Task: estimate the rev-vdW-DF2 result for cyclo[CH2CH2CH2CHCH](ads) → cyclo[CH2CH2CHCHCH](ads) + H(ads) over Al-terminated Al3Ta (110).
Answer: breaking C-H bond distance at the TS 1.60 Å, imaginary frequency of the transition state (magnitude, rigid slab) 874 cm^-1, net charge on the adsorbate at the saddle point (Bader partitioning) -1.27 e and ZPE difference between transition state and initial state -0.21 eV

Q: What does rev-vdW-DF2 give for cyclo[CCH2CH2CH(O)CHCH2CH2CH]* + * → cyclo[CCH(O)CH2CH2CCHCH2CH2]* + H* over Rh(111)?
A: The breaking C-H bond distance at the TS is 1.55 Å, the imaginary frequency of the transition state (magnitude, rigid slab) is 729 cm^-1, the net charge on the adsorbate at the saddle point (Bader partitioning) is -0.66 e and the ZPE difference between transition state and initial state is -0.11 eV.

Q: What does rev-vdW-DF2 give for Ru(CH2CHCH2)* dissociation to Ru(CH2CCH2)* + H* at the (0001) surface of ruthenium?
A: The breaking C-H bond distance at the TS is 1.57 Å, the imaginary frequency of the transition state (magnitude, rigid slab) is 823 cm^-1, the net charge on the adsorbate at the saddle point (Bader partitioning) is -0.48 e and the ZPE difference between transition state and initial state is -0.23 eV.

Task: estimate the rev-vdW-DF2 result for the surface reaction CH3C(O)2CHC(C)O* + O* ⟶ CH3C(O)2CC(C)O* + OH* on the Mo(110) slab.
Answer: breaking C-H bond distance at the TS 1.64 Å, H–O distance in the transition state, forming bond 1.14 Å, imaginary frequency of the transition state (magnitude, rigid slab) 1020 cm^-1, net charge on the adsorbate at the saddle point (Bader partitioning) -3.77 e and ZPE difference between transition state and initial state -0.16 eV

Q: What does rev-vdW-DF2 give for the reaction CH2CH* → C2H2* + H* on Ir(211)?
A: The breaking C-H bond distance at the TS is 1.47 Å, the imaginary frequency of the transition state (magnitude, rigid slab) is 769 cm^-1, the net charge on the adsorbate at the saddle point (Bader partitioning) is -0.28 e and the ZPE difference between transition state and initial state is -0.14 eV.

Q: What does rev-vdW-DF2 give for CH2N(ads) → HCN(ads) + H(ads) on Si-terminated NbSi2(10-12)?
A: The breaking C-H bond distance at the TS is 1.58 Å, the imaginary frequency of the transition state (magnitude, rigid slab) is 745 cm^-1, the net charge on the adsorbate at the saddle point (Bader partitioning) is -1.79 e and the ZPE difference between transition state and initial state is -0.16 eV.

Q: What does rev-vdW-DF2 give for CH3CHCH2_ad → CH3CHCH_ad + H_ad on δ-Ni2Si (100) (Ni-terminated, axes b < a < c)?
A: The breaking C-H bond distance at the TS is 1.86 Å, the imaginary frequency of the transition state (magnitude, rigid slab) is 453 cm^-1, the net charge on the adsorbate at the saddle point (Bader partitioning) is -0.30 e and the ZPE difference between transition state and initial state is -0.16 eV.